- monoclinic SnGeSi14 in Cm: GFN1-xTB (tight binding) bulk modulus B_0 82 GPa